Simulation summary

With HSE06, we obtain for monoclinic SrZrGeO5 [C2/c] a calculated bandgap of 5.49 eV.

With AMSET without the carriers' screening of phonons (r2SCAN's bands fitted to HSE06's, with spin-orbit coupling), we obtain for orthorhombic rubidium chromate [Pnma] an electron mobility at 900 K (AMSET) of 0.0 cm2/V·s, a maximum n-type power factor at 900 K (AMSET) of 0.1 μW/(cm K²), a S (AMSET, ne = 10¹⁹ cm⁻³, T = 900 K) of -627 μV K⁻¹, a peak dimensionless figure of merit for electron carriers at 900 K with an assumed phonon thermal conductivity κph of 0.01, an electron mobility μe at 900 K along the second-highest-mobility axis (AMSET) of 0.0 cm2/V·s and an intrinsic electron–polar-phonon scattering rate at 900 K of 4535.5 per ps.

With r2SCAN0, we obtain for Li2TiF6 [P42/mnm] a calculated Eg (direct) of 8.14 eV, a theoretical density of 3.13 g/cc and an energy above the convex hull of competing phases of -51 meV/atom.

Calculations on V2SiO4 [Fd-3m] (temperature: 300) with Boltzmann equation in PET-OMat, on a structure that the potential relaxed and DFT didn't (remark: without scattering by spins) yield a lattice thermal conductivity along the b axis at 300 K from the Boltzmann transport equation with a machine-learning potential of 26.32 W/mK and a κL,c(300 K) from MLIP + phonon BTE of 26.32 W/mK.

With r2SCAN+rVV10, we obtain for tetragonal GdAuTe2 [P-42_1m] a formation energy per atom of -0.99 eV atom⁻¹.

With r2SCAN, we obtain for monoclinic SrMo2O4(AsO4)2 [P2_1/c] a compression modulus of 60 GPa.

Calculations on monoclinic BiScO4 [P2/c] with r2SCAN+rVV10 yield a lattice thermal conductivity along the most conductive direction at 300 K (BTE, r2SCAN) of 12.56 W/mK.

Calculations on Ag2ZnGa [Imm2] with r2SCAN yield a volume of 16.2 Å³/atom.

Calculations on rhombohedral ScNi6Ge4 [R-3m] with r2SCAN, Reuss's bound at 300 K yield a Reuss bulk modulus KR at 300 K (r2SCAN) of 152.7 GPa.

With r2SCAN, we obtain for orthorhombic Fe2Sc2S5 [Cmc2_1] a magnetic moment of 0.00 Bohr magnetons per atom.

Calculations on Ni2GeO4 [Fd-3m] with Boltzmann equation in the hybrid HSE06 (remark: without scattering by spins) yield a κL anisotropy (max/min) at 300 K from the HSE06 phonon BTE of 1.00, a min. principal κL (300 K, BTE, HSE06) of 34.67 W/mK and a directionally averaged HSE06 κL at 300 K of 34.7 W/mK.

With r2SCAN, we obtain for rhombohedral HfIn [R-3m] a theoretical density of 10.96 g/cc, an energy above the convex hull of competing phases of 134 meV/atom, a cohesive energy of the solid of 4.50 eV atom⁻¹ and a D(EF) of 0.73 per eV per atom.

Calculations on the (0 0 1) tetragonal Mo5Mn surface [P4/mmm] with r2SCAN yield a surface energy per unit area of 2.45 J/m^2.

Calculations on orthorhombic YPtIn4 [Cmcm] with the Boltzmann equation for a metal (r2SCAN, scaled by Ziman's formula, with PBEsol's spin-orbit correction) yield an electrical resistivity due to phonon scattering at 77 K in the Ziman approximation, using r2SCAN with any correction for spin-orbit interaction of 5.56 μΩ·cm.

With ensemble Monte Carlo (on r2SCAN's valleys corrected by HSE06, with an input set by hand), we obtain for Cu2CdSiSe4 [I-42m] (bands: hse06, direction: fastest, kelvin: 300, field: 100, length: 50, deformation: 2) (remark: with an input chosen by hand) a maximum of the electron velocity–field curve of 1.39 10⁷ cm/s, an electric field to reach 90% of the maximum electron drift velocity of 14 kV/cm, a field E_peak of maximum electron drift velocity of 20 kV/cm, a percentage fall in electron velocity from its maximum on doubling the field of 24 %, a drift velocity of electrons in an electric field of 100 kV/cm of 0.73 10⁷ cm/s and an average carrier energy for electrons under a 100 kV/cm applied field of 0.583 eV.

Calculations on tetragonal MgHgCd2S4 [I-42m] with r2SCANh yield a magnetic moment of 0.00 Bohr magnetons per atom.